Calculated properties

We ran r²SCAN on the (10-10) surface of 4H-Ge (3.5 Å film, hydrogen-capped) and found that its surface formation energy with respect to the bulk and H2 molecules is 0.266 J/m^2.